Calculated properties

Within r²SCAN, monoclinic In8Sn2Bi (C2/m) is found to have a CIE L* of 94, a CIELAB red-green coordinate a* of 0.00, a CIELAB yellow-blue coordinate b* of 0.00 and a CIELAB chroma of 0.00. monoclinic NbV2Ga2 (C2/m) was studied in r²SCAN, where its CIE L* equals 78, its CIELAB red-green coordinate a* equals 0.00, its CIELAB yellow-blue coordinate b* equals -1 and its CIELAB chroma equals 1. orthorhombic WCrCoIr (Pmmm) was studied in r²SCAN, where its CIE L* equals 84, its CIELAB red-green coordinate a* equals -1, its CIELAB yellow-blue coordinate b* equals 1 and its CIELAB chroma equals 1. Within r²SCAN, monoclinic Ba3IrC4 (C2/m) is found to have a CIE L* of 67, a CIELAB red-green coordinate a* of -2, a CIELAB yellow-blue coordinate b* of 3 and a CIELAB chroma of 4. Within r²SCAN, CoRuGaAl (F-43m) is found to have a CIE L* of 76, a CIELAB red-green coordinate a* of 0.00, a CIELAB yellow-blue coordinate b* of 8 and a CIELAB chroma of 8. tetragonal Ba2Au3Ga4Bi (P-4m2) was studied in r²SCAN, where its CIE L* equals 80, its CIELAB red-green coordinate a* equals 1, its CIELAB yellow-blue coordinate b* equals 2 and its CIELAB chroma equals 2. orthorhombic MgZr3 (Pmmn) was studied in r²SCAN, where its CIE L* equals 81, its CIELAB red-green coordinate a* equals -1, its CIELAB yellow-blue coordinate b* equals 1 and its CIELAB chroma equals 2. Within r²SCAN, LaNiRuP2 (I-4m2) is found to have a CIE L* of 74, a CIELAB red-green coordinate a* of 1, a CIELAB yellow-blue coordinate b* of 3 and a CIELAB chroma of 3.